Simulation summary

| compound | system | theory | remark | result |
|---|---|---|---|---|
| reaction Ni(tmeda)Cl2* + H* → Ni(tmeda)Cl* + HCl* on Ni(111) | tmeda: tetramethylethylenediamine | RPBE//rev-vdW-DF2 | this method puts whole depositions too far uphill | reaction energy E_rxn, non-interacting separate adsorbates 0.45 eV |
| H-covered Si(001)-2×1, with one C atom just under the site | reaction H* + H* → H2(g) (recombinative desorption) at the two atoms of one dimer (Si-H and Si-H), 2.36 nm² cell | HSE06-D3(BJ)//r2SCAN+rVV10 with a CCSD(T) cluster correction | not checked against measurements | reaction energy with products at infinite separation 2.28 eV; reaction energy to the adsorbed products, before desorption 2.20 eV; energy needed to release the adsorbed product into the gas phase 0.08 eV |
| reaction RuO(dmpd)* → RuO* + dmpd* on Ru(10-15) | dmpd: 2,4-dimethylpentadienyl | rev-vdW-DF2 | this method puts whole depositions too far uphill | reaction energy E_rxn, non-interacting separate adsorbates -0.83 eV |
| surface reaction HCl(ads) → Cl(ads) + H(ads) on W(110) | - | rev-vdW-DF2 | not checked against measurements | reaction energy E_rxn, non-interacting separate adsorbates -2.37 eV |
| reaction Ru(Me-amd)(CO)2* → Ru(Me-amd)(CO)* + CO* on Al-terminated RuAl(100) | Me-amd: N,N'-dimethylacetamidinate | RPBE//rev-vdW-DF2 | this method puts whole depositions too far uphill | reaction energy E_rxn, non-interacting separate adsorbates 0.40 eV |
| amorphous SiCN:H dielectric whose H atomic fraction is 39% (represented by Si36N22C28H54) | reaction Si-H + HBr → Si-Br + H2 of one molecule with one Si-H bond, site-averaged over 3 representative bonds | PBE0-D3(BJ) on r2SCAN+rVV10 geometries | the same calculation in r2SCAN+rVV10 missed its lab check on reaction energies; the glass is a bond-switching model | E(reacted glass) + E(gas-phase by-product) − E(pristine glass) − E(gas-phase reactant) -0.81 eV |
| CH3NCH2* → CH3NCH* + H* on Co(0001) | - | optB88-vdW//rev-vdW-DF2 | not checked against measurements | reaction energy E_rxn, non-interacting separate adsorbates -0.38 eV |
| non-crystalline Y2O3 | reaction Y-O + HF → Y-F + H-O of one molecule with one Y-O bond, one representative scissile bond (2.25 Å), attacked Y centre bound to 6 O, leaving-group O bound to 4 Y at 97°, 100° and 149° to the scissile bond | rev-vdW-DF2 on r2SCAN+rVV10 geometries | the same calculation in r2SCAN+rVV10 missed its lab check on reaction energies; a learned potential made the glass; other bonds change too; the search is unsure in glasses with a metal; the molecule falls apart with no barrier; the attacked bond doesn't fully break | energy of the product minus that of the free molecule plus the empty glass -0.60 eV |
| the reaction SiH2Br2* → SiHBr2* + H* on Si-terminated hexagonal MoSi2(10-11) | - | rev-vdW-DF2 | not checked against measurements; the surface itself rearranges | reaction energy E_rxn, non-interacting separate adsorbates -0.95 eV |
| the reaction SiH3OC(CH3)(CHC(CH3)(O))* → SiH2OC(CH3)(CHC(CH3)(O))* + H* on Ir(111) | - | RPBE//rev-vdW-DF2 | not checked against measurements; a lower, chelated state may have been missed; a pose with a barely broken bond is lower | reaction energy E_rxn, non-interacting separate adsorbates -1.59 eV |
| dissociation of Mo(HBr)N* into MoN* and HBr* on Mo/N-terminated β-Mo2N(001) | - | optB88-vdW//rev-vdW-DF2 | this method puts whole depositions too far uphill | reaction energy E_rxn, non-interacting separate adsorbates 0.22 eV |
| CH3N(C)CH2* → CH3N(C)CH* + H* on Rh(111) | - | rev-vdW-DF2 | not checked against measurements | reaction energy E_rxn, non-interacting separate adsorbates 0.17 eV |